First-principles data

[r²SCAN, from the optical spectrum] SrCaAu2 (space group Fm-3m): intraband plasma energy ħω_p = 6.12 eV
[PBEsol, from the optical spectrum] ZnSi₅P₄ (space group I4/m), wavelength: 532, thickness: 10: intraband plasma energy ħω_p = 6.30 eV
[r²SCAN, from the optical spectrum] CsIr₂Bi₂ (space group I4/mmm), wavelength: 560, thickness: 10: intraband plasma energy ħω_p = 3.01 eV
[PBEsol, from the optical spectrum] PdGe (space group Pm-3m), wavelength: 800, thickness: 10: intraband plasma energy ħω_p = 7.85 eV
[PBEsol, from the optical spectrum] Sc₂AlGe (space group Fm3̄m), wavelength: 250, thickness: 10: intraband plasma energy ħω_p = 5.24 eV
[r²SCAN+D4, from the optical spectrum] ThGeTe (space group I4/mmm): intraband plasma energy ħω_p = 3.35 eV
[r²SCAN+rVV10, from the optical spectrum] pyrite-type PtBi2 (space group Pa-3): intraband plasma energy ħω_p = 3.34 eV
[PBEsol, from the optical spectrum] LiSnSb (space group F4̄3m), wavelength: 250, thickness: 10: intraband plasma energy ħω_p = 2.11 eV
[r²SCAN+rVV10, from the optical spectrum] ScNiSi (space group Pnma): intraband plasma energy ħω_p = 3.40 eV
[r²SCAN+rVV10, from the optical spectrum] ScNiC (space group P4₂/mmc): intraband plasma energy ħω_p = 3.70 eV
[r²SCAN, from the optical spectrum] NiAs-type CuSn: intraband plasma energy ħω_p = 8.26 eV
[r²SCAN+rVV10, from the optical spectrum] Na8PdBi7Sb2 (space group P4/mmm): intraband plasma energy ħω_p = 6.89 eV